Calculated properties

Q: What does TASK give for the (11-20) surface of ZnSn2Bi in R3m (4.4 Å film)?
A: The computed band gap is 0.0 eV.

Q: What does HSE06 give for Sc2IrO6 (001) in P42/mnm (slab thickness = 4.7 Å)?
A: The computed band gap is 0.0 eV.

Task: estimate the AM05 result for Ba3La6CoCu2 in P-31m.
Answer: computed band gap 0.0 eV

Task: estimate the PBEsol+DMFT result for Ni3Cu2 (10-11) in R-3m (slab thickness = 4.3 Å).
Answer: computed band gap 0.0 eV

Task: estimate the LDA result for La2Pd2Au3 in C2/m.
Answer: computed band gap 0.0 eV

Q: What does LDA give for Bi3GaO6 (001) in P21/c (slab thickness = 12.2 Å)?
A: The computed band gap is 2.0 eV.

Task: estimate the HSE06 result for Ca5YAg3 in Amm2.
Answer: computed band gap 0.0 eV

Q: What does HSE06 give for WTi3O8 in Immm?
A: The computed band gap is 0.0 eV.

Q: What does HISS+SOC give for RbIF (001) in I4/mmm (slab thickness = 10.3 Å)?
A: The computed band gap is 0.0 eV.

Q: What does PBEsol give for HfRhAs (10-10) in P-62m (slab thickness = 5.7 Å)?
A: The computed band gap is 0.0 eV.

Q: What does r²SCAN+SOC give for Pt2Au3Ag2 (001) in C2/m (slab thickness = 17.0 Å)?
A: The computed band gap is 0.0 eV.

Task: estimate the PBEsol result for niobium digermanide (0001) in P6422 (slab thickness = 11.3 Å).
Answer: computed band gap 0.0 eV
In experiments on bulk NbGe2 (CrSi2 type, P6222), the band gap is 0 eV (metallic, no gap).